r2SCAN+rVV10 gives orthorhombic Ba2AuHfSe5 (space group Cmc21) a mean Bader basin volume (Ba) of 26.3 Å³, a mean Bader basin volume (Au) of 26.6 Å³, a mean Bader basin volume (Hf) of 13.7 Å³ and a mean Bader basin volume (Se) of 31.7 Å³.

r2SCAN gives Y4NiRh3 (space group Pmmm) a mean Bader basin volume (Y) of 14.8 Å³, a mean Bader basin volume (Ni) of 22.1 Å³ and a mean Bader basin volume (Rh) of 25.6 Å³.

r2SCAN+U gives orthorhombic Zr11VO24 (space group Pmm2) a mean Bader basin volume (Zr) of 9.9 Å³, a mean Bader basin volume (V) of 7.4 Å³ and a mean Bader basin volume (O) of 12.0 Å³.

r2SCAN gives orthorhombic Ca2MgWN4 (space group Pmn21) a mean Bader basin volume (Ca) of 13.2 Å³, a mean Bader basin volume (Mg) of 5.7 Å³, a mean Bader basin volume (W) of 12.6 Å³ and a mean Bader basin volume (N) of 19.6 Å³.

r2SCAN predicts that orthorhombic Ni14ZnGa (space group Amm2) has a mean Bader basin volume (Ni) of 10.8 Å³, a mean Bader basin volume (Zn) of 10.4 Å³ and a mean Bader basin volume (Ga) of 11.1 Å³.

r2SCAN predicts that monoclinic ordered CsHg0.5Zn1.5F6 (space group C2/m) has a mean Bader basin volume (Cs) of 37.8 Å³, a mean Bader basin volume (Hg) of 15.8 Å³, a mean Bader basin volume (Zn) of 7.8 Å³ and a mean Bader basin volume (F) of 14.8 Å³.

r2SCAN predicts that orthorhombic Eu4PdPt3 (space group Pmm2) has a mean Bader basin volume (Eu) of 19.9 Å³, a mean Bader basin volume (Pd) of 27.2 Å³ and a mean Bader basin volume (Pt) of 29.3 Å³.

r2SCAN+rVV10 predicts that monoclinic Ba4AsS2Br (space group P2/m) has a mean Bader basin volume (Ba) of 28.8 Å³, a mean Bader basin volume (As) of 47.0 Å³, a mean Bader basin volume (S) of 38.6 Å³ and a mean Bader basin volume (Br) of 39.9 Å³.

r2SCAN+rVV10 gives tetragonal Sr2Ag3AuSb4 (space group P-4m2) a mean Bader basin volume (Sr) of 20.8 Å³, a mean Bader basin volume (Ag) of 22.8 Å³, a mean Bader basin volume (Au) of 25.9 Å³ and a mean Bader basin volume (Sb) of 30.0 Å³.

r2SCAN predicts that tetragonal SrMnIrGe2 (space group I-4m2) has a mean Bader basin volume (Sr) of 17.7 Å³, a mean Bader basin volume (Mn) of 13.1 Å³, a mean Bader basin volume (Ir) of 23.9 Å³ and a mean Bader basin volume (Ge) of 20.6 Å³.

r2SCAN+rVV10 predicts that triclinic KAg2RuBr8 (space group P-1) has a mean Bader basin volume (K) of 20.4 Å³, a mean Bader basin volume (Ag) of 19.8 Å³, a mean Bader basin volume (Ru) of 14.1 Å³ and a mean Bader basin volume (Br) of 32.7 Å³.

r2SCAN+U predicts that monoclinic InTaVO6 (space group C2/c) has a mean Bader basin volume (In) of 11.8 Å³, a mean Bader basin volume (Ta) of 8.9 Å³, a mean Bader basin volume (V) of 6.8 Å³ and a mean Bader basin volume (O) of 12.7 Å³.

r2SCAN gives orthorhombic Pr2Ti3O8Cl2 (space group Pbcn) a mean Bader basin volume (Pr) of 17.3 Å³, a mean Bader basin volume (Ti) of 7.0 Å³, a mean Bader basin volume (O) of 13.9 Å³ and a mean Bader basin volume (Cl) of 26.0 Å³.

r2SCAN predicts that 6H-CaAlSi (space group P63/mmc) has a mean Bader basin volume (Ca) of 14.7 Å³, a mean Bader basin volume (Al) of 14.0 Å³ and a mean Bader basin volume (Si) of 38.1 Å³.

r2SCAN predicts that Sr3Sn2O7 (space group I4/mmm) has a mean Bader basin volume (Sr) of 17.0 Å³, a mean Bader basin volume (Sn) of 9.2 Å³ and a mean Bader basin volume (O) of 14.5 Å³.

r2SCAN+rVV10 predicts that monoclinic ZnIn2Cl4 (space group P21/m) has a mean Bader basin volume (Zn) of 11.8 Å³, a mean Bader basin volume (In) of 30.1 Å³ and a mean Bader basin volume (Cl) of 30.2 Å³.